Simulation summary

We ran DFT-r2SCAN on Sc5RuAl4 (P4/mmm) and found that its 400–700 nm absorption cross section per volume of a sphere in water in the small-particle limit is 13 μm²/μm³ and its 700–1350 nm absorption cross section per volume of a sphere in water in the small-particle limit is 3.3 μm²/μm³.

When NaTlP2O7 (P-1) is calculated with r2SCAN shifted to the HSE06 gap, the refractive index n for 589 nm light polarised at 41° to the c axis is 1.73, the principal refractive index at 589 nm (22° from a) is 1.77 and the n (λ = 589 nm, E at 14° to b) is 1.79.

We ran r2SCAN+rVV10 on AlPSe4 (P-42c) and found that its selenium electric field gradient (Vzz) is 44.7 ×10²¹ V/m² and its Se-site field-gradient asymmetry parameter is 0.48.

We ran DFT-r2SCAN on Ta2Nb4W (P-1) and found that its plasma energy ħω_p is 6.77 eV, its root-mean-square Fermi velocity is 5.24 ×10⁵ m/s, its product of resistivity and mean free path is 6.22 ×10⁻¹⁶ Ω m², its smallest principal plasma frequency is 6.47 eV, its largest principal value of ωp is 7.04 eV and its product of resistivity and electron mean free path along the most favourable axis is 5.91 ×10⁻¹⁶ Ω m².